DFT results

According to PBEsol, randomly distributed substitutional Ti on Al sites in Al (#225) (defect-to-lattice-site ratio 5.8:100) has a d_min(Ti–Ti) of 2.83 angstrom, a minimum Ti–Al nearest-neighbor distance of 2.74 angstrom and a d_min(Al–Al) of 2.71 angstrom.